First-principles data

Ge(100) (2×1) surface with two H per dimer, one on each dimer atom, reaction Ge-H* + MoO2Cl2 → Ge-MoO2Cl* + HCl (ligand exchange on a hydrogen-ended surface), A = 1.28 nm² per surface cell
functional: r2SCAN+rVV10
length of the new Mo-Ge bond in the product: 2.57 Å